* Sc2VO5 (I-4), Nb substituting for V (4-fold site), 1 in 5: r²SCAN+rVV10 net spin magnetisation per cell 5 μ_B, largest on-site spin moment 1.011 μ_B
* Ca₃InNSb₂ (Immm), germanium on the antimony site (Ge_Sb), 1 in every 10 substituted: r²SCAN+SOC density of states within about 0.4 eV of the Fermi energy 0.247 states/eV per atom
* NaMoF₆(001) surface (Fm3̄m), 8.3 Å thin film: HSE06 (remark: doubtful: this k-mesh is coarse for a metal) ionization energy 7.49 eV
* Fe₁₀Si, (100)-oriented slab, ~10 Å thick: HSE06 calculated Eg 0.00 eV
* MgLa2GeO6 (R-3), Cu substituting for Mg, 1 in 4: r2SCAN lattice parameter a 5.530 angstrom, cell length c 13.32 angstrom, average distance from the dopant site to its 6 nearest neighbors 2.063 angstrom, volumetric strain based on volume per atom 0.245 %
* Cu₂SnS₃ (Cc), lead on the copper site (Pb_Cu) (site 2 of 2), 1 in every 12 substituted: TM (remark: doubtful: it includes the strain energy of another functional's geometry) substitutional energy 0.98 eV
* LaY₃Lu₄O₁₂ (Pm): r2SCAN (remark: doubtful: it includes the strain energy of another functional's geometry) excess enthalpy over a mechanical mixture of Pnma LaLuO₃ and Pnma YLuO₃ 6.631 meV/atom
* HfNiGe (F-43m): r²SCAN+rVV10 calculated Eg 0.72 eV